Formula, Symmetry, System, observed, Theory, Remark, Electron affinity χ [eV]
(11-20) Ga4AlSb5 surface, R3m, 8.7 Å thick layer, -, PBE0, -, 3.5
(11-20) AlGaMgO4 surface, R3m, 4.8 Å thick layer, -, BLYP, -, 3.4
InGaAl2Sb4, R3m, "(11-20) surface, 11.0 Å film", -, DFT-PBE, -, 4.1
(110) SrCa2F6 surface, Immm, 13.0 Å thick layer, -, DFT-PBE, -, 1.4
(100) YAgTe2 surface, P-421m, 17.3 Å thick layer, -, DFT-PBEsol, -, 4.6
(100) InGa2Sb3 surface, I-4m2, 4.4 Å thick layer, -, DFT (LDA), -, 4.2
ScInN2, P4/mmm, "(110) surface, 9.1 Å film", -, LAK, -, 3.3
InTe, R3m, "freestanding sheet, 2 monolayers", -, PBE+D3(BJ), -, 4.0
(11-20) Ga3Al2As5 surface, R3m, 4.1 Å thick layer, -, DFT-PBE, -, 3.7
(110) zincblende HfC surface, -, 14.3 Å thick layer, -, revTPSS, -, 2.9
beta-MgCl2, P-3m1, "freestanding sheet, 2 monolayers", -, DFT (LDA), -, 2.8
(110) monoclinic In2Ge2O7 surface, -, 15.7 Å thick layer, -, PBE0@PBE, -, 5.1
(11-20) Al2O3 surface, R-3, 9.6 Å thick layer, Al2O3 (phase not stated): electron affinity = 1.92 eV, DFT-PBE, -, 3.5
Sb2S3, -, sheet, -, HSEsol, -, 4.6
cassiterite (SnO2), -, "(001) surface plane, 6.4 Å thick layer", SnO2 (P42/mnm): electron affinity = 4.9 eV, PBE+D3(BJ), -, 6.0
CaTlScN2, R3m, "(11-20) surface, 3.4 Å film", -, DFT-PBE, -, 2.1
InGaSb2, P3m1, "(11-20) surface, 4.5 Å film", -, SCAN, -, 3.8
(010) AuAlAsBr surface, Cc, 9.1 Å thick layer, -, DFT-PBEsol, -, 3.6
(001) YNbO4 surface, P2/c, 10.5 Å thick layer, -, PBE0@PBE, -, 2.5
GaSe, -, freestanding sheet, -, DFT-PBEsol, -, 3.8
HgTe, F-43m, "(110) surface, 6.9 Å film", HgTe (F-43m): electron affinity = 5.5 eV, DFT-r2SCAN, -, 4.1
(110) InGaAlP3 surface, C2221, 15.9 Å thick layer, -, DFT-PBEsol, -, 4.4
(11-20) Cd3SSeTe surface, P3m1, 8.7 Å thick layer, -, revPBE, -, 3.8
(010) GeSiN2O surface, Cc, 11.4 Å thick layer, -, HSE06@PBE, -, 3.8
(11-20) LaYO3 surface, P-3m1, 5.6 Å thick layer, -, DFT (LDA), -, 1.7
(010) TiO2 surface, Pnma, 5.6 Å thick layer, "TiO2 (rutile, P42/mnm): electron affinity = 4 eV (single crystal, vacuum-reduced n-type, derived using Au work function 4.9 eV, Au Schottky barrier height)", DFT-PBE, -, 4.6
2H-WSSe, -, "freestanding sheet, 1 ML", -, rSCAN, doubtful, 3.4
(001) rocksalt CdS surface, Fm-3m, 5.4 Å thick layer, CdS (P63mc): electron affinity = 4.5 eV, DFT-PBEsol, -, 4.5
W2Mo2SeS3Te4, -, freestanding sheet, -, DFT-r2SCAN, doubtful, 4.6
(100) Pb6S5Se surface, C2/m, 6.4 Å thick layer, -, LAK, -, 4.2
(10-10) hexagonal antiperovskite Ba3NBi surface, -, 13.5 Å thick layer, -, DFT-PBE, -, 2.6
SnPt2SSe5, Cm, "freestanding sheet, 1 ML", -, DFT-PBEsol, doubtful, 4.5